DFT results

Calculations on In4Pd3Pt [#146] with r2SCAN meta-GGA yield an unscreened Drude ħω_p of 4.83 eV, a minimum principal-axis bare plasma energy ħω_p,min of 4.72 eV, a lowest plasmon excitation energy of 11.69 eV, a LSPR quality factor −ε′/ε″ (λ = 633 nm) of 0.28, an opaque-surface solar absorptance α_sol of 38 % and a VLT (10 nm film) of 22 %.